initially bare wurtzite ZnO(10-10), then modified (O replaced by 2 F: 6.0 per nm²), recoil ejection of ZnF from the surface, kick along the outward normal to the group ZnF as a whole with ligands that it shared with its neighbours, which has 1 Zn-O, 2 Zn-F and 1 F-Zn bonds to the surface and whose Zn lies 0.75 Å below the highest atom, 1.34 nm² cell at 0 K by HSE06 on r2SCAN geometries (remark: not checked against measurements) => E<sub>removal</sub> (neutral ZnF to infinite separation, unrelaxed) 8.48 eV
Si(111) with singly terminated top-layer atoms (0.9 per nm² carrying I instead of H, any others keeping H), recoil ejection of SiI from the surface, kick along the outward normal to the group SiI as a whole, which has 3 Si-Si bonds to the surface and whose Si lies 2.49 Å below the highest atom, 1.15 nm² cell at 0 K by DFT-r2SCAN (remark: this method missed its lab check on differences between elements' cohesive energies) => E<sub>removal</sub> (neutral SiI to infinite separation, unrelaxed) 6.33 eV